1. TiTaGe2Si2 in F222, (110) surface, 8.5 Å film: DFT-LDA E_vac − EF 4.4 eV
2. CdZn5S6 in P3m1, neutral S vacancy (site 2 of 6), 48-atom cell: DFT (PBEsol) mean radial displacement of the defect's first coordination shell (positive outward) -0.211 Å, maximum host-atom displacement 0.610 Å
3. HfTaSi2 in P4/mmm: DFT (r2SCAN) electronic density of states near the Fermi level (within about 0.4 eV) 0.466 states/eV per atom
4. Ge3Nb5 in Fmmm: DFT-LDA electronic density of states near the Fermi level (within about 0.4 eV) 0.424 states/eV per atom